LiAg₂Br₃ [Cmmm, no. 65]
functional: DFT-PBEsol
remark: without LO-TO splitting
highest-frequency Γ mode without LO–TO splitting: 199 cm-1

InSbSe₃ [R3m, no. 160]
functional: PBE+D3(BJ)
remark: without LO-TO splitting
highest-frequency Γ mode without LO–TO splitting: 205 cm-1

TiNbAlC [P6̄m2, no. 187]
functional: MACE-MPA-0 (machine-learned potential)
remark: without LO-TO splitting
highest-frequency Γ mode without LO–TO splitting: 573 cm-1

HgZnSe2 [P3m1]
functional: PET-OMat-S (machine-learned potential)
remark: without LO-TO splitting
highest-frequency Γ mode without LO–TO splitting: 194 cm-1